DFT results

LC-ωPBE predicts that the •Ga≡N3 defect near the Al2SiO5/GaN(0001) interface (0.9 Å into the GaN from interface 1, the Ga face, (0001), of GaN against Al2SiO5, total charge 0, reaction: among the atoms of Ga• + H2, a step that breaks H-H and forms Ga-H) (remark: one path at one site in one model; a more direct path may be much lower; not checked against measurements) has an energy of the transition state relative to the neutral dangling bond alone and H2 in the gas of 1.61 eV.